First-principles data

* Langmuir–Hinshelwood step RhCl(PF₃)₂* + Al* → Rh(PF₃)₂* + AlCl* on the (211) surface of Rh precovered with 5.6 Al per nm², slab area 1.78 × 10⁻¹⁴ cm² per cell: r2SCAN+rVV10//rev-vdW-DF2 (remark: the same calculation in rev-vdW-DF2 missed its lab check on clean surfaces' barriers; the clean surface was searched harder than the layer; the slab's lower magnetic state isn't used; the clean surface's cell may differ in width; the clean surface's value is doubtful) energy of the transition state less that on the clean surface, both relative to the gas 0.53 eV
* theta-aluminium oxide, N atom occupying an O lattice site neighboring an Al vacancy, charge -2, spin 1, on the Al site with 4 O at a mean 1.77 Å and the O site with 3 Al at a mean 1.83 Å, about Cs symmetry, nucleus: Al with 5 O at 1.84 to 2.09 Å and 1 N at 1.93 Å, 1.93 Å from the atom with the most spin, mean of 2 alike: PBEsol on HSE06 geometries (remark: the isotropic part lacks core polarization) isotropic ²⁷Al hyperfine coupling a -11.3 MHz, axial ²⁷Al hyperfine coupling b (A∥ = a + 2b) 2.49 MHz
* c-indium sesquioxide, Ga atom occupying an In lattice site neighboring a N atom occupying an O lattice site, C1-symmetric defect with net charge 0: DFT-r2SCAN bond length N-Ga (at the defect) 2.008 Å, net spin moment 1 μB
* non-crystalline In-Zn oxide of metal composition In:Zn = 1:3, Zn atom (neighbours O at 1.84, 1.86 and 1.95 Å; nearest metal Zn at 2.91 Å; 2.44 Å from the defect) at interstitial H (charge +1; as a hydroxyl; nearest metals Zn at 2.3 Å, Zn at 2.4 Å, In at 2.6 Å, In at 2.8 Å and In at 2.9 Å): LAK ΔSCF on r2SCAN geometries (remark: not checked against measurements; a learned potential made the glass; without the cell's charged background, about 0.2 eV higher per unit of positive charge) core-level Zn 2p binding-energy shift (relative to its element's mean in the defect-free film) 0.76 eV
* GaMe3 adsorbed on bare tetragonal W2N(001), of the β-Mo2N type, not dissociated, surface concentration 0.68E14 cm-2: r2SCAN+rVV10 (remark: the surface is metastable, as it has a lower form; at best metastable, as a reacted form is lower in r2SCAN+rVV10) net Bader charge on the adsorbate -0.06 e, work function change on adsorption -0.51 eV
* ZrC (zirconium monocarbide) (Fm3̄m, No. 225), V_C–F complex, F neighboring 6 Zr, incl. C vacancy formation, μ_F from F₂(g), μ_C from pure C: RPBE on rescaled r2SCAN geometries (remark: not checked against measurements) solution energy (without zero-point energy) -3.31 eV, solution energy (with zero-point energy from r2SCAN) -3.29 eV
* non-crystalline GeSe, reaction Ge-Se + H2O → Ge-OH + H-Se of one molecule with one Ge-Se bond, for a representative 2.37 Å Ge–Se bond, attacked Ge coordinated by 2 Se and 2 Ge, leaving Se by 2 Ge, Ge–Se–Ge angle 107°: transition-state theory on r2SCAN+rVV10 (remark: not checked against measurements; a learned potential made the glass; other bonds change too; the highest of 2 saddles; includes the molecule's move from another atom, where it may react more easily; no tunnelling or back reaction) log10 of the prefactor in s⁻¹ (including the zero-point term, 25 °C) 13.0, log10 of the rate constant in s⁻¹ (once the molecule is beside the bond, 400 °C) 5.0, log10 of the prefactor in s⁻¹ (including the zero-point term, 400 °C) 12.3, log10 of the rate constant in s⁻¹ (once the molecule is beside the bond, 900 °C) 7.9, log10 of the prefactor in s⁻¹ (including the zero-point term, 900 °C) 12.1
* cubic Y2O3 (Ia-3), Zn on Y's site, on the Y site with 6 O neighbours at a mean 2.28 Å, net spin 1 μB at charge -2 and 0 μB at charge -3: DFT-HSE06 (remark: it has rearranged away from the named sites; one charge is never the lowest (negative U)) transition level above valence band (-2/-3) 5.14 eV, transition level below conduction band (-2/-3) 0.52 eV
* α-Ga2O3 (R-3c), Y on Ga's site, neutral: r2SCAN + T-matrix (remark: not checked against measurements) lowest resonant phonon-scattering frequency (sharp or broad, from the scattering phase shifts) 3.2 THz
* ZrSi2 (Cmcm), Nb migration by the interstitial mechanism, axes c < a < b: DFT-r2SCAN Bader charge of Nb (in the lowest state) 0.18 e, magnetic moment of Nb (in the lowest state) 0 μB, relaxation volume (in the lowest state) 29.3 Å³, shortest Nb-Si distance (in the lowest state) 2.38 Å, shortest Nb-Zr distance (in the lowest state) 2.89 Å
* O vacancy near the interface between amorphous SiO₂ and monolayer MoS₂, SiO₂ on top, at a depth of 5.1 Å in amorphous SiO₂ from interface 1, 2-fold coordinated by Si: r2SCAN+rVV10 (remark: one site in one model; one charge is only metastable; not converged with the cell's size; the same calculation in HSE06 missed its lab check) transition level above valence band of monolayer MoS2 (+2/0) -0.05 eV
* rutile (titania), Ti vacancy, spin magnetic moments of 0 and 1 μB in charge states -2 and -3, respectively, metastable in charge state -3: HSE06 + one-dimensional multiphonon theory (remark: one charge is never the lowest (negative U); an unsure charge correction; depends on the cell's size; from an extrapolated curve; such values missed their lab check badly, and real capture can be far faster) direct multiphonon capture cross-section at 300 K (electron capture at charge -2) 1.9e-15 cm², direct multiphonon capture cross-section at 150 K (electron capture at charge -2) 1.7e-15 cm², direct multiphonon capture cross-section at 450 K (electron capture at charge -2) 2.3e-15 cm², direct multiphonon capture coefficient at 300 K (electron capture at charge -2) 2.3e-08 cm³/s, activation energy of the capture cross-section near 300 K (electron capture at charge -2) 0.01 eV
* bulk CdTe (F-43m) in which 3.12% of the cadmium sites are occupied by aluminum (impurity density 4.5×10²⁰ cm⁻³), neutral dopant repeated periodically, cell clamped at the dopant-free r2SCAN+rVV10 lattice, SO coupling ignored: DFT-r2SCAN (remark: not checked against measurements; the sampled k-points may miss some valleys) Fermi level above the conduction band edge 0.988 eV
* the reaction Ru(cymene)(tmm)* → Ru(CH2C(CH)CH2)(cymene)* + H* on Ru(0001) precovered with 3.8 NH per nm², 1.59 nm² cell, cymene: p-cymene, tmm: trimethylenemethane: r2SCAN+rVV10//rev-vdW-DF2 (remark: the same calculation in rev-vdW-DF2 missed its lab check on clean surfaces' barriers; the clean surface's value is doubtful) energy of the transition state less that on the clean surface, both relative to the gas 0.89 eV
* Pt (platinum) (Fm3̄m, No. 225), stretched along [100], otherwise unconstrained: DFT-r2SCAN (remark: not checked against measurements; a lower, probably false magnetic state was set aside; sensitive to the electronic smearing; in r2SCAN an instability sets in before the peak) engineering tensile strain at the peak stress 30 %
* the gas-phase dissociative ionization e⁻ + LaPhCl2 → LaCl2⁺ + Ph + 2 e⁻: CCSD(T)//ωB97X-D3(BJ) (remark: not checked against measurements) thermochemical threshold energy at 0 K 9.39 eV
* the aqueous oxidation of the Si-H bond of Si(SiH3)(OH)2-H (a cluster model of silicon) by H2O2 with HCl, 3 further explicit waters, etchant at 1 mol/L, its parts already together, multistep oxidation: DLPNO-CCSD(T)/CBS//B3LYP-D4 plus ωB97M-V/SMD solvation (remark: this method missed its lab check; the change with temperature is unreliable) log10 of the Eyring rate per bond in s⁻¹ (80 °C, 1 mol/L of preassociated etchant) -4.1
* Si(OCH₂)(OCH₃)₃ + NH₃ abstraction channel of the gas-phase Si(OCH₃)₄ + NH₂ reaction: ωB97X-D3(BJ) reaction entropy at 298 K and 1 bar 13.5 J/(mol K), zero-point contribution to the reaction enthalpy 2.3 kJ/mol
* Si₂N₂O (disilicon dinitride oxide) (Cmc2₁, No. 36), N-on-O antisite defect neighboring a N-on-O antisite defect, charge +2, atom: Si with 4 N at 1.68 to 1.95 Å, 1.9 Å from the defect: DFT-r2SCAN Bader charge of Si (ground state) 3.05 e, change in the Bader charge of Si (from the perfect crystal) -0.08 e
* migration of atomic fluorine out toward the stepped (321) face of molybdenum, adsorbed fluorine at 10.8 atoms per nm² (6 per cell), only the most loosely bound atom below the surface, moving from its most favorable site between 2.15 and 4.3 Å deep to the most favorable one at most 2.15 Å deep: r2SCAN+rVV10 + harmonic transition-state theory on rescaled rev-vdW-DF2 geometries and vibrations (remark: not checked against measurements) log10 of the rate constant in s⁻¹ (200 °C) 9.2, log10 of the rate constant in s⁻¹ (300 °C) 9.9, log10 of the rate constant in s⁻¹ (400 °C) 10.4
* SiCl₄* → SiCl₃* + Cl* step on Si-terminated t-WSi₂(112) at a CO precoverage of 9.6 nm⁻², slab area 1.24 × 10⁻¹⁴ cm² per cell: r2SCAN+rVV10//rev-vdW-DF2 (remark: the same calculation in rev-vdW-DF2 missed its lab check on clean surfaces' barriers; the layer has a lower arrangement that the search missed; the barrier may be too high, as the path starts above the reactants' lowest state; the surface itself rearranges; counts from the reactant's rearranged layer; the top may be too high, as its layer is in a higher form than the reactant's; the search may have missed a lower arrangement of the layer; may include a further rebuilding of the surface; the layer is metastable; the barrier may be too low, as DFT didn't follow the whole path) energy of the transition state relative to the gas-phase reactant 1.52 eV
* α-cristobalite SiO2(101) with 4.9 single silanols per nm², reaction O-SiMe3* + Zr(NMe2)4 → O-Zr(NMe2)3* + SiMe3(NMe2) (inhibitor's displacement; following O-H* + SiMe3(NMe2) → O-SiMe3* + HNMe2; the grafted Si is bonded to one O of the surface), 1.63 nm² cell: r2SCAN+rVV10 (remark: not checked against measurements; other bonds change too) reaction energy (from the separated reactants to the separated products) -2.03 eV, reaction energy (from the separated reactants to the adsorbed products, before desorption) -1.38 eV
* aqueous H₃PO₄–H₃O⁺ etching of the Si-O bond of Si(OH)₂-O in the ring cluster Si(OH)₂O(SiH₂O) (model of strained SiO₂), 3 extra explicit H2O, [preassociated etchant] = 1 M, associative mechanism: r2SCAN-D4/SMD//B3LYP-D4 (remark: this method missed its lab check) Gibbs energy barrier at 25 °C (largest rise from the reactants or any minimum reached first) 31.0 kJ/mol, log10 of the Eyring rate per bond in s⁻¹ (25 °C, 1 mol/L of preassociated etchant) 7.4
* O₂ on Ir(100): r2SCAN+rVV10//rev-vdW-DF2 (remark: the same calculation in rev-vdW-DF2 missed its lab check on binding energies) harmonic free energy of adsorption at 10 Pa (200 °C) -0.71 eV, harmonic free energy of adsorption at 10 Pa (300 °C) -0.46 eV, harmonic free energy of adsorption at 10 Pa (400 °C) -0.22 eV